Q: What does rev-vdW-DF2 give for adsorbed CH₄ on Mo(321) with preadsorbed C at 5.4 atoms/nm² (lateral cell area: 1.11 nm²) (remark: this method missed its lab check on clean surfaces; the surface itself rearranges; the layer rearranges into a lower form than its reference; the layer has a lower arrangement that the search missed; it binds differently on the clean surface)?
A: The change in adsorption energy from the clean surface (positive if weaker) is -0.20 eV.

Q: What does r2SCAN+rVV10//rev-vdW-DF2 give for Rh(CH₂CHCH₂)₃ adsorbed on Rh(111) already carrying 3.8 NH adsorbates per square nanometre (lateral cell area: 1.57 nm²) (remark: the same calculation in rev-vdW-DF2 missed its lab check on clean surfaces; it may split as it lands; the slab's lower magnetic state isn't used; it binds differently on the clean surface)?
A: The change in adsorption energy from the clean surface (positive if weaker) is 0.31 eV.

Task: estimate the optB88-vdW//rev-vdW-DF2 result for Ir(EtCp)(chd) adsorbed on Ir(111) precovered with 7.4 O per nm² (1.61 nm² cell, chd: 1,3-cyclohexadiene) (remark: the same calculation in rev-vdW-DF2 missed its lab check on clean surfaces; includes a transfer of charge that depends on the cell, and is probably overstated; an adsorbed state may be short-lived; it binds differently on the clean surface).
Answer: change in adsorption energy from the clean surface (positive if weaker) -0.06 eV

Q: What does RPBE//rev-vdW-DF2 give for AlH3(N(CH3)3) adsorbed on Al/Ni-terminated NiAl(110) precovered with 3.7 (Cp) per nm² (lateral cell area: 1.64 nm²) (remark: the same calculation in rev-vdW-DF2 missed its lab check on clean surfaces; the clean surface's cell may differ in width)?
A: The change in adsorption energy from the clean surface (positive if weaker) is 1.59 eV.

Q: What does RPBE//rev-vdW-DF2 give for Ir(EtCp)(cod) adsorbed on Al/Ir-terminated IrAl(110) precovered with 4.5 Al per nm² (1.79 nm² cell, cod: 1,5-cyclooctadiene) (remark: the same calculation in rev-vdW-DF2 missed its lab check on clean surfaces; it binds differently on the clean surface)?
A: The change in adsorption energy from the clean surface (positive if weaker) is -1.74 eV.

Task: estimate the optB88-vdW//rev-vdW-DF2 result for NH₂NH on Ru(0001) with preadsorbed ethylbenzene (1.3 molecules/nm²) (1.59 nm² cell, PhEt: ethylbenzene) (remark: the same calculation in rev-vdW-DF2 missed its lab check on clean surfaces; the clean surface's cell may differ in width).
Answer: change in adsorption energy from the clean surface (positive if weaker) 0.31 eV

Task: estimate the rev-vdW-DF2 result for AlH3(N(CH3)3) adsorbed on Al-terminated RuAl(100) precovered with 16.7 O per nm² (lateral cell area: 1.07 nm²) (remark: this method missed its lab check on clean surfaces; the surface itself rearranges; the layer rearranges into a lower form than its reference; an adsorbed state may be short-lived; it may split as it lands; the layer has a lower arrangement that the search missed; it binds differently on the clean surface).
Answer: change in adsorption energy from the clean surface (positive if weaker) 1.77 eV

Task: estimate the rev-vdW-DF2 result for Ni(dmap)2 adsorbed on Ni/Si-terminated NiSi(111) precovered with 2.6 Si per nm² (1.54 nm² cell, dmap: 1-dimethylamino-2-propoxide) (remark: this method missed its lab check on clean surfaces; an adsorbed state may be short-lived; it binds differently on the clean surface).
Answer: change in adsorption energy from the clean surface (positive if weaker) 0.72 eV

Task: estimate the RPBE//rev-vdW-DF2 result for SiH₂Cl₂ on Si-terminated C54 TiSi₂(111) with 10.3 preadsorbed Cl atoms per nm² (lateral cell area: 1.36 nm²) (remark: the same calculation in rev-vdW-DF2 missed its lab check on clean surfaces; the surface itself rearranges; the layer rearranges into a lower form than its reference; an adsorbed state may be short-lived; the layer has a lower arrangement that the search missed; may include a further rebuilding of the surface; it binds differently on the clean surface).
Answer: change in adsorption energy from the clean surface (positive if weaker) -0.18 eV

Task: estimate the rev-vdW-DF2 result for atomic H adsorbed on Al-terminated θ-CuAl2(001) precovered with 2.2 acac per nm² (1.83 nm² cell, acac: acetylacetonate) (remark: this method missed its lab check on clean surfaces; the layer has a lower arrangement that the search missed; the clean surface's cell may differ in width).
Answer: change in adsorption energy from the clean surface (positive if weaker) -0.19 eV

Task: estimate the r2SCAN+rVV10//rev-vdW-DF2 result for atomic I adsorbed on Ru/Si-terminated CsCl-type RuSi(110) precovered with 2.9 Me-amd per nm² (1.7 nm² cell, Me-amd: N,N'-dimethylacetamidinate) (remark: the same calculation in rev-vdW-DF2 missed its lab check on clean surfaces; the layer rearranges into a higher form than its reference, and a lower one may exist; the clean surface's cell may differ in width).
Answer: change in adsorption energy from the clean surface (positive if weaker) 0.14 eV

Task: estimate the r2SCAN+rVV10//rev-vdW-DF2 result for SiH2I2 adsorbed on Si-terminated PtSi(011) (axes b < a < c) precovered with 3.8 CH2CHCH2 per nm² (lateral cell area: 1.58 nm²) (remark: the same calculation in rev-vdW-DF2 missed its lab check on clean surfaces; it binds differently on the clean surface).
Answer: change in adsorption energy from the clean surface (positive if weaker) 0.07 eV

Q: What does r2SCAN+rVV10//rev-vdW-DF2 give for AlH3(N(CH3)3) adsorbed on Al-terminated Al3Ta(110) precovered with 3.6 N(CH3)2 per nm² (lateral cell area: 1.4 nm²) (remark: the same calculation in rev-vdW-DF2 missed its lab check on clean surfaces; an adsorbed state may be short-lived; it binds differently on the clean surface)?
A: The change in adsorption energy from the clean surface (positive if weaker) is 1.27 eV.

Task: estimate the rev-vdW-DF2 result for the N₂ adsorbate on the Co/Si-terminated CoSi(100) slab with a pre-existing Si adlayer of 15.4 atoms nm⁻² (lateral cell area: 1.17 nm²) (remark: this method missed its lab check on clean surfaces; it binds differently on the clean surface).
Answer: change in adsorption energy from the clean surface (positive if weaker) 0.87 eV